{"compound": "La6NSe3S2", "space_group": "C2/m", "method": "r2SCAN+rVV10", "S quadrupolar coupling constant C_Q (absolute value) [MHz]": 0.432, "highest S NQR frequency [MHz]": 0.216}
{"compound": "Rb2Yb2SbP", "space_group": "P4mm", "method": "r2SCAN+rVV10", "mean net atomic charge of Rb from Bader analysis [e]": 0.71, "mean net atomic charge of Yb from Bader analysis [e]": 1.28, "mean net atomic charge of Sb from Bader analysis [e]": -1.95, "mean net atomic charge of P from Bader analysis [e]": -2.03}